Simulation summary

Within PBEsol, Cd2 Mg1 S2 Se1 (space group P3m1) (-2.4% biaxial (11$\bar{2}$0) strain at constant perpendicular cell length) is found to have an energy relative to the unstrained cell of 12.75 meV/atom and a mean in-plane stress, positive in tension of -3.308 GPa.
wurtzite MgSe was studied in MS2, where its computed smallest direct gap equals 3.391 eV. When MgSe (zinc blende, F-43m) is measured, the band gap is 4.05 eV (300 K).
Within PBE, Sc3Y2GaN6 (space group R3) is found to have a formation energy of -1.40 eV per atom.
Within PET-MAD-S 1.6 (machine-learned potential), Ag1 Bi1 K2 Sb2 (space group P$\bar{4}$m2) (remark: doubtful: it relaxed to a cell whose proportions differ from the given one's by over 8%) is found to have a bulk modulus of 21 GPa.
ordered Ge$_{0.3}$Si$_{0.7}$ (space group Imm2) (-0.8% isotropic strain within the (001) plane) was studied in PBEsol (remark: doubtful: the gap is so narrow that the bands may be inverted), where its mean electron effective mass equals 0.26 electron masses.
Within PBE, Cl1 O1 Y1 (space group P4/nmm) is found to have a computed band gap of 5.23 eV.
Within vdW-DF, Cd2 Mg1 Se3 (space group P2$_1$) (under uniaxial strain of +0.5% in the [010] direction) is found to have a hole mass (harmonic mean over directions) of 0.376 m_e.
Within HSE06, a sheet of BiSbTe3 is found to have an electron affinity of 4.22 eV.
S6 Sn2 Ta1 (space group P$\bar{3}$m1) was studied in LDA (remark: doubtful: it includes the strain energy of another functional's geometry), where its formation energy equals -0.67 eV per atom.
Al4 Cu3 Ni5 (space group P3m1) was studied in EAM (force field), where its volume equals 13.0 Å³ per atom.
Within PBE, Sr2BiNbO6 (space group P4/mmm) is found to have a density of states within about 0.2 eV of the Fermi level of 0.128 states/eV per atom.
Co3 Cu2 Ni3 (space group P$\bar{4}$m2) was studied in EAM (force field), where its bulk modulus equals 167 GPa.